1. α-cristobalite SiO2(101) with 4.9 single silanols per nm², reaction Zr-O-H* + Zr(NMe2)4 → Zr-O-Zr(NMe2)3* + HNMe2 (next cycle's ligand exchange; following O-H* + ZrCl4 → O-ZrCl3* + HCl and then O-ZrCl3* + H2O → O-ZrCl2(OH)* + HCl and then O-ZrCl2(OH)* + H2O → O-ZrCl(OH)2* + HCl and then O-ZrCl(OH)2* + H2O → O-Zr(OH)3* + HCl; the grafted Zr is bonded to one O and one OH of the surface), 1.63 nm² cell: transition-state theory on rev-vdW-DF2//r2SCAN+rVV10 (remark: r2SCAN+rVV10 missed its lab check on barriers; the products lie above the transition state) base-10 logarithm of the forward reaction rate constant (s⁻¹) from the adsorbed complex at 100 °C 11.4, base-10 logarithm of the forward reaction rate constant (s⁻¹) from the adsorbed complex at 200 °C 11.5, base-10 logarithm of the forward reaction rate constant (s⁻¹) from the adsorbed complex at 300 °C 11.6, base-10 logarithm of the forward reaction rate constant (s⁻¹) from the adsorbed complex at 400 °C 11.6
2. β-Si3N4(0001) with 6.0 NH2 and 6.0 NH per nm², reaction N-H* + Si2H6 → N-SiH2(SiH3)* + H2 (first ligand exchange), 1.50 nm² cell: transition-state theory on HSE06-D3(BJ)//r2SCAN+rVV10 with a CCSD(T) cluster correction (remark: r2SCAN+rVV10 missed its lab check on barriers) base-10 logarithm of the forward reaction rate constant (s⁻¹) from the adsorbed complex at 300 °C -1.1, base-10 logarithm of the forward reaction rate constant (s⁻¹) from the adsorbed complex at 400 °C 0.8